DFT results

ordered Cs0.6Li0.4Br (Cm), selenium replacing bromine (3-fold site), 1 in 15 by DFT-r2SCAN -> ΔE_sub 2.73 eV
fergusonite NbYO4 (C2/c), strontium replacing niobium, 1 in 4 by DFT-PBEsol -> ΔE_sub 7.70 eV